Simulation summary

compound  system  theory  remark  ¹⁷O C_Q [MHz]
amorphous InGaZnO4 of low density (4.75 g/cm³)  O atom (bonded to 2 In and 1 Ga; 3.26 Å from the defect) at an O vacancy holding one H (charge -1; as H on metal; the missing O was bonded to 3 In; nearest metals In at 1.6 Å, In at 1.9 Å, In at 2.1 Å, Zn at 3.0 Å and Zn at 3.3 Å)  HSE06 on r²SCAN geometries  such values missed their lab check; a learned potential made the glass; it may ionize in a larger cell; metals trap two of the electrons, and in HSE06 such forms are almost never as stable as charge +1  3.12
amorphous In-Ga oxide (In:Ga = 3:1)  O atom (bonded to 1 In and 2 Ga; 3.43 Å from the defect) at interstitial H (charge +1; as a hydroxyl; nearest metals In at 2.4 Å, Ga at 2.7 Å, In at 2.7 Å, In at 2.8 Å and In at 2.9 Å)  HSE06 on r²SCAN geometries  such values missed their lab check; a learned potential made the glass  3.39